compound, symmetry, theory, result
Co7Zn2, C2/m, r2SCAN, calculated density 8.87 g/cc; energy above the convex hull of competing phases 65 meV/atom; cohesive energy 3.96 eV/atom; DOS at EF 0.67 per eV per atom
Nb2CoSi2, Immm, r2SCAN, calculated density 7.12 g/cc; energy above the convex hull of competing phases -1 meV/atom; cohesive energy 6.07 eV/atom; DOS at EF 0.56 per eV per atom
La8Ga16O35Se, C2/m, r2SCANh, calculated density 5.96 g/cc
CsTa8Te12, P-1, r2SCAN+rVV10, calculated density 6.95 g/cc; energy above the convex hull of competing phases 25 meV/atom; cohesive energy 5.11 eV/atom; DOS at EF 0.28 per eV per atom
CaPt3Al2, P6/mmm, r2SCAN, calculated density 10.67 g/cc; energy above the convex hull of competing phases 9 meV/atom; cohesive energy 5.50 eV/atom; DOS at EF 0.21 per eV per atom
CsSc9Ir8Pt4Al5Te2, P3m1, r2SCAN, calculated density 9.80 g/cc; energy above the convex hull of competing phases 77 meV/atom; cohesive energy 5.93 eV/atom; DOS at EF 0.18 per eV per atom
MgTi36InSi16N18, P-6m2, r2SCAN, calculated density 4.76 g/cc; energy above the convex hull of competing phases 78 meV/atom; cohesive energy 5.92 eV/atom; DOS at EF 0.36 per eV per atom
MgPt4Sn7, P-43m, r2SCAN, calculated density 10.25 g/cc; energy above the convex hull of competing phases 1 meV/atom; cohesive energy 4.47 eV/atom; DOS at EF 0.33 per eV per atom
HfNi4Si2, P4_2/mnm, r2SCAN, calculated density 9.03 g/cc; energy above the convex hull of competing phases 73 meV/atom; cohesive energy 5.54 eV/atom; DOS at EF 0.63 per eV per atom
Rh2CuGa4, R-3m, r2SCAN, calculated density 8.88 g/cc; energy above the convex hull of competing phases 52 meV/atom; cohesive energy 4.18 eV/atom; DOS at EF 0.33 per eV per atom
PtGeSe4, P2/m, r2SCAN+D4, calculated density 7.20 g/cc; energy above the convex hull of competing phases 8 meV/atom
TlCuZn14S16, P3m1, r2SCANh, calculated density 4.42 g/cc; energy above the convex hull of competing phases 21 meV/atom
Ga2SeS, P63mc, r2SCAN+rVV10, calculated density 4.51 g/cc; energy above the convex hull of competing phases 11 meV/atom; cohesive energy 3.67 eV/atom
Ir6Ge2B, P-62m, r2SCAN, calculated density 18.01 g/cc; energy above the convex hull of competing phases 269 meV/atom; cohesive energy 6.25 eV/atom; DOS at EF 0.75 per eV per atom
pyrochlore ytterbium digermanate, -, r2SCAN, calculated density 8.41 g/cc; cohesive energy 5.54 eV/atom
NiPt2Hg2, I4/mmm, r2SCAN, calculated density 16.63 g/cc; energy above the convex hull of competing phases 152 meV/atom; cohesive energy 3.38 eV/atom; DOS at EF 0.65 per eV per atom